[HSE] Y2Mg4Ca3, (0001) thin film, approximately 10 Å thick, indexed in the ordered unit cell, with Ba on the outermost Ca sites (remark: doubtful: this k-mesh is coarse for a metal): work function φ = 1.8 eV
[GGA-PBEsol] Ru3BiO6 in R3, No. 146, Fe replacing Ru (site 2 of 3), site fraction 1/9: D(E) averaged from about 0.4 eV below to about 0.4 eV above E_F = 0.641 states/eV per atom, spin polarization near E_F = -1.38 %, total spin magnetic moment of the cell = 3.578 μ_B, maximum local spin moment = 3.421 μ_B
[HSE06+D3(BJ)] Zr3HfS6Se2 in P2/m, No. 10, Lu replacing Zr (site 3 of 3), site fraction 1/6: calculated occupied-unoccupied gap = 0.000 eV
[r2SCAN+D3(BJ)] SbAsTe3 in C2/m, No. 12, 2D slab, 2-layer slab: VBM depth below vacuum = 4.8 eV
[DFT-LDA] tin sesquiselenide (Sn2Se3) in Pnma, No. 62, (010) surface, 4.0 Å thick film: VBM depth below vacuum = 5.9 eV
[GGA-PBEsol] La2AsBi in R-3m (remark: without LO-TO splitting): highest-frequency Γ mode without LO–TO splitting = 143 cm^-1
[r²SCAN] (11-20) Hf4GeC2P surface in P-6m2, No. 187, 6.6 Å thick film: average nearest-neighbor distance = 2.264 angstrom, z_max − z_min of the slab's atomic positions = 5.543 angstrom, minimum interatomic distance = 2.132 angstrom
[HSE] Zn4Mg6Ba in P-6m2, No. 187, Sn replacing Zn (8-fold site), site fraction 1/12: substitution energy E_sub = -0.6 eV
[N12] AgAuB2O4 in C2: mean clamped-ion dielectric constant = 3.559, long-wavelength index of refraction (isotropic average) = 1.886
[r2SCAN+SOC] HfZr3GaSi in C2: formation energy per atom = -0.7 eV atom⁻¹
[r²SCAN] Hf2NbGe in P4/mmm, (110) surface, 7.4 Å film: D(E) averaged from about 0.2 eV below to about 0.2 eV above E_F = 0.854 states/eV per atom
[r²SCAN] Sn3Si4C3 in P1, No. 1: D(E) averaged from about 0.4 eV below to about 0.4 eV above E_F = 0.179 states/eV per atom
[HISS] Al2Fe3Si in P63/mmc, No. 194, neutral Fe vacancy, 36 atoms/cell: D(E) averaged from about 0.4 eV below to about 0.4 eV above E_F = 0.245 states/eV per atom, spin polarization near E_F = -17.64 %, total spin magnetic moment of the cell = 36.44 μ_B, maximum local spin moment = 2.600 μ_B
[r²SCAN] (100) Cs2GeI4 surface in I4/mmm, No. 139, 5.8 Å thick film: surface energy = 0.1 J/m²
[TM] Mo4W4V3NbTa4 in Amm2, No. 38: D(E) averaged from about 0.4 eV below to about 0.4 eV above E_F = 0.803 states/eV per atom
[PET-OMat-S (machine-learned potential)] Cu3AsTe4 in Pmn21, No. 31: formation energy per atom = 0.0 eV atom⁻¹